Within LAK on r2SCAN geometries, an O atom (bonded to 2 Ga and 2 Zn; 3.30 Å from the defect) at an O vacancy (charge +2; the missing O was bonded to 1 In, 1 Ga and 2 Zn; nearest metals Zn at 2.2 Å, Zn at 2.4 Å, Ga at 2.5 Å, In at 2.6 Å and Ga at 3.5 Å) in amorphous InGaZnO4 (remark: such values missed their lab check; a learned potential made the glass) is found to have a quadrupole coupling C_Q of ¹⁷O of -4.28 MHz.

Within DFT-r2SCAN, an O atom (bonded to 3 Ga; to 4 Ga without the defect; 2.88 Å from the defect) at an O vacancy with one H 3.9 Å away (charge -1; as H on metal; the missing O was bonded to 2 Ga and 2 Zn; the metals nearest to the vacant site are Ga at 1.4 Å, Ga at 1.7 Å, Ga at 2.1 Å, Ga at 3.0 Å and Ga at 3.6 Å) in a-GaZnO (Ga:Zn = 5:1) (remark: such values missed their lab check; a learned potential made the glass; metals trap two of the electrons) is found to have a quadrupole coupling C_Q of ¹⁷O of 4.63 MHz and a field-gradient asymmetry η of 0.28.

Within r2SCAN with semicore states, an O atom (bonded to 3 In and 1 Ga at 1.92 to 2.46 Å) in a-InGaO (In:Ga = 2:1) (defect-free, quenched sample 4) (remark: such values missed their lab check; a learned potential made the glass) is found to have a quadrupole coupling C_Q of ¹⁷O of -2.05 MHz.

An O atom (bonded to 3 In and 1 Ga; 3.17 Å from the defect) at an O vacancy (charge +2; the missing O was bonded to 1 In, 1 Ga and 2 Zn; nearest metals In at 2.2 Å, Zn at 2.3 Å, Ga at 2.5 Å, Zn at 2.6 Å and In at 3.6 Å) in amorphous In-Ga-Zn oxide (In:Ga:Zn = 3:2:1) was studied in LAK on r2SCAN geometries (remark: such values missed their lab check; a learned potential made the glass; includes a lasting rearrangement of the glass), where its quadrupole coupling C_Q of ¹⁷O equals 2.84 MHz.

An O atom (bonded to 1 Ga and 3 Zn; 3.93 Å from the defect) at interstitial H (charge -1; as a hydroxyl; nearest metals Zn at 2.6 Å, Ga at 2.6 Å, Zn at 2.7 Å, Zn at 2.8 Å and Ga at 2.9 Å) in a-GaZnO (Ga:Zn = 1:1) was studied in DFT-r2SCAN (remark: such values missed their lab check; a learned potential made the glass; metals trap two of the electrons), where its quadrupole coupling C_Q of ¹⁷O equals 3.11 MHz and its field-gradient asymmetry η equals 0.43.

An O atom (bonded to 4 Ga; 2.24 Å from the defect) at an O vacancy (charge +2; the missing O was bonded to 3 Ga; nearest metals Ga at 1.6 Å, Ga at 2.0 Å, Ga at 2.1 Å, In at 2.9 Å and Ga at 3.6 Å) in a-InGaO (In:Ga = 1:5) was studied in DFT-r2SCAN (remark: such values missed their lab check; a learned potential made the glass), where its quadrupole coupling C_Q of ¹⁷O equals 3.92 MHz and its field-gradient asymmetry η equals 0.67.

An O atom (neighbours Ga at 1.87 Å (which has 4 O), Ga at 1.98 Å (4 O), Zn at 2.05 Å (3 O), In at 2.18 Å (5 O); 2.54 Å from the defect) at an O vacancy (charge 0; the missing O was bonded to 2 In, 1 Ga and 1 Zn; nearest metals Zn at 1.7 Å, Ga at 1.7 Å, In at 2.4 Å, In at 2.4 Å and Ga at 3.3 Å) in amorphous oxide with a metal composition of In:Ga:Zn = 4:1:1 was studied in HSE06 on r2SCAN geometries (remark: such values missed their lab check; a learned potential made the glass), where its quadrupole coupling C_Q of ¹⁷O equals 2.28 MHz and its field-gradient asymmetry η equals 0.56.

An O atom (bonded to 3 In and 1 Ga; 3.03 Å from the defect) at an O vacancy (charge +2; the missing O was bonded to 2 In and 1 Ga; nearest metals Ga at 2.2 Å, In at 2.5 Å, Ga at 2.5 Å, In at 2.9 Å and In at 3.5 Å) in amorphous In-Ga oxide (In:Ga = 1:2) was studied in DFT-r2SCAN (remark: such values missed their lab check; a learned potential made the glass), where its quadrupole coupling C_Q of ¹⁷O equals 2.52 MHz and its field-gradient asymmetry η equals 0.28.

An O atom (bonded to 4 Zn; to 5 Zn without the defect; 3.67 Å from the defect) at interstitial H (charge +1; as a hydroxyl; nearest metals Zn at 2.5 Å, Zn at 2.5 Å, Zn at 2.5 Å, Zn at 2.8 Å and Zn at 2.8 Å) in amorphous Ga-Zn oxide (Ga:Zn = 1:2) was studied in HSE06 on r2SCAN geometries (remark: such values missed their lab check; a learned potential made the glass), where its quadrupole coupling C_Q of ¹⁷O equals 2.84 MHz.

An O atom (of a hydroxyl; neighbours Ga at 1.92 Å (which has 4 O), In at 2.14 Å (5 O); H at 1.007 Å; 1.01 Å from the defect) at interstitial H (charge -1; as a hydroxyl; nearest metals Ga at 2.3 Å, Ga at 2.5 Å, In at 2.5 Å, In at 3.2 Å and In at 3.2 Å) in a-InGaO (In:Ga = 1:1) was studied in DFT-r2SCAN (remark: such values missed their lab check; a learned potential made the glass; metals trap two of the electrons, and in HSE06 such forms are almost never as stable as charge +1; includes a lasting rearrangement of the glass), where its quadrupole coupling C_Q of ¹⁷O equals 5.44 MHz and its field-gradient asymmetry η equals 0.73.

Within HSE06 on r2SCAN geometries, an O atom (bonded to 1 In, 1 Ga and 1 Zn; 3.85 Å from the defect) at interstitial H (charge +1; as a hydroxyl; nearest metals Ga at 2.5 Å, Zn at 2.5 Å, Zn at 2.6 Å, In at 2.8 Å and Ga at 3.0 Å) in amorphous In-Ga-Zn oxide (In:Ga:Zn = 1:2:1) (remark: such values missed their lab check; a learned potential made the glass) is found to have a quadrupole coupling C_Q of ¹⁷O of 6.39 MHz.

Within HSE06 on r2SCAN geometries, an O atom (bonded to 2 In and 1 Ga; 2.53 Å from the defect) at interstitial H (charge +1; as a hydroxyl; nearest metals Ga at 2.4 Å, Ga at 2.5 Å, In at 2.7 Å, Ga at 2.9 Å and Ga at 3.0 Å) in amorphous oxide with a metal composition of In:Ga:Zn = 2:3:1 (remark: such values missed their lab check; a learned potential made the glass) is found to have a quadrupole coupling C_Q of ¹⁷O of 4.58 MHz.

Within LAK on r2SCAN geometries, an O atom (bonded to 1 Ga and 3 Zn; to 1 Ga and 2 Zn without the defect; 3.46 Å from the defect) at interstitial H (charge -1; as a hydroxyl; nearest metals Zn at 2.4 Å, Zn at 2.4 Å, Ga at 2.6 Å, In at 2.7 Å and Ga at 3.0 Å) in amorphous oxide with a metal composition of In:Ga:Zn = 1:3:6 (remark: such values missed their lab check; a learned potential made the glass; metals trap two of the electrons, and in HSE06 such forms are almost never as stable as charge +1; includes a lasting rearrangement of the glass; the sign means little, as η is near 1) is found to have a quadrupole coupling C_Q of ¹⁷O of -2.48 MHz.

An O atom (bonded to 2 In and 2 Zn; 2.75 Å from the defect) at interstitial H (charge +1; as a hydroxyl; nearest metals In at 2.5 Å, Ga at 2.6 Å, In at 2.7 Å, In at 2.7 Å and In at 2.7 Å) in amorphous In-Ga-Zn oxide (In:Ga:Zn = 3:1:1) was studied in DFT-r2SCAN (remark: such values missed their lab check; a learned potential made the glass), where its quadrupole coupling C_Q of ¹⁷O equals 2.94 MHz and its field-gradient asymmetry η equals 0.50.

An O atom (bonded to 2 Ga and 1 Zn; 3.51 Å from the defect) at an O vacancy (charge +2; the missing O was bonded to 3 Ga; nearest metals Ga at 2.5 Å, Ga at 3.3 Å, Zn at 3.3 Å, Zn at 3.4 Å and Ga at 3.5 Å) in a-GaZnO (Ga:Zn = 2:1) was studied in DFT-r2SCAN (remark: such values missed their lab check; a learned potential made the glass; includes a lasting rearrangement of the glass), where its quadrupole coupling C_Q of ¹⁷O equals 6.02 MHz and its field-gradient asymmetry η equals 0.61.

An O atom (bonded to 3 Ga; 3.93 Å from the defect) at interstitial H (charge -1; as a hydroxyl; nearest metals Ga at 2.4 Å, Ga at 2.5 Å, Ga at 2.8 Å, Ga at 3.0 Å and Ga at 3.0 Å) in amorphous Ga2O3 was studied in DFT-r2SCAN (remark: such values missed their lab check; a learned potential made the glass; metals trap two of the electrons; includes a lasting rearrangement of the glass), where its quadrupole coupling C_Q of ¹⁷O equals 4.82 MHz and its field-gradient asymmetry η equals 0.88.